{"formula": "Sc4Rh3Sn", "sg": "R-3m", "xc": "r²SCAN", "bulk modulus [GPa]": 120}